Simulation summary

[optB88-vdW//rev-vdW-DF2] H2(a) → 2 H(a) over Mo(321) (remark: the same calculation in rev-vdW-DF2 missed its lab check; it probably has a faster way to split): activation barrier from the adsorbed reactant = 0.05 eV, energy of the transition state relative to the gas-phase reactant = -0.35 eV
[optB88-vdW//rev-vdW-DF2] reaction Ru(C2H5)Cp(CO)2* → Ru(C2H5)Cp(CO)* + CO* on Ru(0001) precovered with 7.5 H per nm², surface cell area 1.59 nm² (remark: the same calculation in rev-vdW-DF2 missed its lab check on clean surfaces' barriers): activation barrier from the adsorbed reactant = 0.00 eV, energy of the transition state relative to the gas-phase reactant = -2.44 eV, energy of the transition state less that on the clean surface, both relative to the gas = 0.15 eV